{"formula": "InGaZnO₄ (amorphous, low density, 4.75 g/cm³)", "case": "Zn atom (bonded to 4 O; 2.41 Å from the defect) at interstitial H (charge -1; as a hydroxyl; nearest metals Ga at 2.3 Å, Zn at 2.4 Å, In at 2.6 Å, Zn at 2.9 Å and In at 3.0 Å)", "xc": "LAK on r²SCAN geometries", "remark": "such values missed their lab check; a learned potential made the glass; metals trap two of the electrons, and in HSE06 such forms are almost never as stable as charge +1", "quadrupole coupling C_Q of ⁶⁷Zn [MHz]": -23.6}